Calculated properties

1. monoclinic ordered Hg0.4Zn0.6Se (Cm), Hg_Se⁰ center (site 2 of 3), 30-atom cell, from the pure elements: DFT (LDA) (remark: doubtful: it includes the strain energy of another functional's geometry) ΔE_f 2.23 eV
2. orthorhombic YRu2BP (Cmcm): DFT (r2SCAN) mean density of states in a window of roughly ±0.4 eV centred on E_F 0.500 states/eV per atom